Calculated properties

According to r2SCAN+rVV10, Sr6GaN2 [C2/m] has a magnetization M of 0.09 μB/atom.
At the DFT (r2SCAN) level, Mn3FeGe2 [Ibam, No. 72] shows a magnetization M of 0.00 μB/atom.
At the DFT (r2SCAN) level, Cu2Cr3TaS8 [R-3m, No. 166] shows a magnetization M of 0.00 μB/atom.
At the DFT (r2SCAN) level, Cu2MnS3 [Fdd2, No. 43] shows a magnetization M of 0.50 μB/atom.
According to DFT (r2SCAN), Rb2YCu3F12 [C2, No. 5] has a magnetization M of 0.00 μB/atom.
At the DFT (r2SCAN) level, TlPdF6 [P-1, No. 2] shows a magnetization M of 0.00 μB/atom.
At the DFT (r2SCAN) level, K3PdF6 [P21/c, No. 14] shows a magnetization M of 0.10 μB/atom.
According to DFT (r2SCAN), FeRu2Ir6 [C2/m, No. 12] has a magnetization M of 0.00 μB/atom.
According to r2SCAN+rVV10, C12H24Cl2CuN4O18Sr2 [P-1, No. 2] has a magnetization M of 0.02 μB/atom.
At the DFT (r2SCAN) level, SrCrOsO6 [P312] shows a magnetization M of 0.00 μB/atom.
According to r2SCAN+U, CaFePoO6 [P-31c, No. 163] has a magnetization M of 0.44 μB/atom.
According to r2SCAN+U, Li4Ti3V3Sb2O16 [P1, No. 1] has a magnetization M of 0.00 μB/atom.
According to r2SCAN+rVV10, KTl2OsBr8 [P2/m, No. 10] has a magnetization M of 0.00 μB/atom.
According to r2SCAN+U, SnNbMoO6 [P42nm, No. 102] has a magnetization M of 0.00 μB/atom.
According to r2SCAN+U, La4MgMn3O12 [P-1, No. 2] has a magnetization M of 0.55 μB/atom.
At the r2SCAN+U level, CsUPuO6 [Imma, No. 74] shows a magnetization M of 0.33 μB/atom.
According to DFT (r2SCAN), Fe2RhSi [P4mm] has a magnetization M of 1.28 μB/atom.
According to r2SCAN+rVV10, AgUBr6 [P-31m, No. 162] has a magnetization M of 0.12 μB/atom.
At the r2SCAN+U level, Ba2CrHfO6 [I4/mmm, No. 139] shows a magnetization M of 0.00 μB/atom.
According to DFT (r2SCAN), Sc4Co4Ga [C2/m, No. 12] has a magnetization M of 0.00 μB/atom.
At the r2SCAN+rVV10 level, Y6CrSb2 [P-62m, No. 189] shows a magnetization M of 0.08 μB/atom.
At the r2SCAN+rVV10 level, CsKPuBr6 [P-31c, No. 163] shows a magnetization M of 0.44 μB/atom.
At the DFT (r2SCAN) level, CeAgSi2 [Cmcm, No. 63] shows a magnetization M of 0.00 μB/atom.
According to DFT (r2SCAN), Y2CrMnSi2C [Cm, No. 8] has a magnetization M of 0.05 μB/atom.